Simulation summary

HSE06 on r2SCAN geometries gives an O atom (neighbours Zn at 1.93 Å (which has 4 O), Zn at 1.97 Å (4 O), Zn at 2.00 Å (4 O), Zn at 2.01 Å (5 O); 3.9 Å from the defect) at an O vacancy holding one H (charge -1; as H on metal; the missing O was bonded to 1 In, 2 Ga and 1 Zn; nearest metals Ga at 1.8 Å, In at 2.5 Å, Ga at 2.5 Å, Zn at 2.7 Å and Zn at 2.9 Å) in amorphous InGaZnO4 of low density (5.53 g/cm³) (remark: such values missed their lab check; a learned potential made the glass; it may ionize in a larger cell; metals trap two of the electrons, and in HSE06 such forms are almost never as stable as charge +1; includes a lasting rearrangement of the glass; the sign means little, as η is near 1) a C_Q (e²qQ/h) of ¹⁷O of -1.80 MHz and an electric field gradient asymmetry parameter of 0.83.